DFT results

Q: What does PBE give for a freestanding sheet of HfWSe4?
A: The N(E) within ~0.2 eV of EF is 0.537 states/eV per atom.

Q: What does r²SCAN give for Ti3Co2NiSi3 (Amm2, No. 38) (+0.75% biaxial strain in the (001) plane)?
A: The N(E) within ~0.2 eV of EF is 0.659 states/eV per atom.

Q: What does LAK give for HfCr (P-6m2, No. 187)?
A: The N(E) within ~0.2 eV of EF is 0.917 states/eV per atom, the mean Fermi speed is 3.427 10⁵ m/s, the degree of spin polarisation around EF is 26.50 % and the maximum atom-resolved spin moment is 2.918 μB.

Task: estimate the PBE result for NiCu3 (R-3m, No. 166).
Answer: N(E) within ~0.2 eV of EF 0.516 states/eV per atom

Task: estimate the PBE result for NbMo (R-3m, No. 166).
Answer: N(E) within ~0.2 eV of EF 0.918 states/eV per atom, mean Fermi speed 5.798 10⁵ m/s and ΔE relative to P2/m 323.4 meV/atom

Q: What does PBE give for AlWMo2 (P2/m, No. 10) (+1.6% biaxial strain in the (100) plane)?
A: The N(E) within ~0.2 eV of EF is 0.681 states/eV per atom and the mean Fermi speed is 4.134 10⁵ m/s.

Q: What does MS2 give for TiFeH2 (Cmmm) (-2.4% biaxial strain in the (001) plane)?
A: The N(E) within ~0.2 eV of EF is 0.531 states/eV per atom, the degree of spin polarisation around EF is 15.72 % and the maximum atom-resolved spin moment is 1.412 μB.

Task: estimate the LAK result for InCu2AuSn2 (I4mm, No. 107).
Answer: N(E) within ~0.2 eV of EF 0.322 states/eV per atom